| formula | symmetry | system | theory | remark | result |
|---|---|---|---|---|---|
| LaCu2Si | R-3m | - | MACE-MPA-0 (machine-learned potential) | - | cell volume per atom 19.1 A^3/atom |
| Cd3PBrI2 | Pm | -0.75% strain applied along the [010] axis | CHGNet 0.3.0 (machine-learned potential) | - | E(ε) − E(0) 0.039 meV per atom; σ (uniaxial, tension positive) -0.028 GPa |
| Mg2AsH | R-3m | - | PET-OMat-S (machine-learned potential) | - | cell volume per atom 16.1 A^3/atom |
| NaCdSb | P63/mmc | - | DFT (PBEsol) | - | cell volume per atom 27.2 A^3/atom |
| Sr2IrCoSi2 | P-4m2 | - | DFT (PBEsol) | - | cell volume per atom 22.7 A^3/atom |
| Sr4SeTe3 | Cmmm | - | DFT (PBEsol) | doubtful | electron band mass 0.34 m₀ |
| AlBP2 | P3m1 | - | DFT (r2SCAN) | - | computed smallest direct gap 1.592 eV |
| Ca2AuP | R3m | - | DFT (LDA) | - | computed smallest direct gap 0.555 eV |